Simulation summary

With r²SCAN, we obtain for one sulfur atom introduced into the amorphous WN structure (one simulation box, in the deepest energy well, surrounded by W at 2.34, 2.44 and 2.53 Å) (remark: a learned potential made the glass) a Bader charge of S of -0.84 e, a rough partial volume of S of 25.2 Å³ and a largest displacement of a host atom (one of N) of 1.37 Å. With r2SCAN on r2SCAN+rVV10 geometries, we obtain for an S atom (in O2S; bonded to 2 O) of reacted SO2 (inserted into a surface Si-Si bond) on Si(100)-(2×1), with one OH and one H on each dimer, and every OH on the same side of the row (coverage 0.85 per nm²) (remark: the surface is metastable, as it has a lower form; other products may be lower; less sure, as electrons probably drifted into a level that the hole pulls down) a Bader charge of S (with the core hole, counting its charge) of 1.04 e and an adsorbate's gain of Bader electrons with the core hole (which overstates the charge transfer) of 0.39.